First-principles data

zinc-blende GeSi (ordered model) was studied in HSE06, where its isotropic on-site force constant of Ge equals 13.1 eV/Å².
An O atom (bonded to 4 In; to 3 In without the defect; 3.92 Å from the defect) at an O vacancy holding one H (charge +1; as H on metal; the missing O was bonded to 4 In; nearest metals In at 1.8 Å, In at 2.6 Å, In at 2.6 Å, In at 3.6 Å and In at 3.6 Å) in amorphous In2O3 was studied in r2SCAN (remark: not checked against measurements; a learned potential made the glass; includes a lasting rearrangement of the glass; without the cell's charged background, about 0.2 eV higher per unit of positive charge; with the core hole its sign may differ), where its O 1s binding energy shift without final-state effects, relative to the O average in the defect-free film equals -0.06 eV and its initial-state O 1s core-level binding energy shift relative to the same atom in the defect-free structure equals 0.24 eV.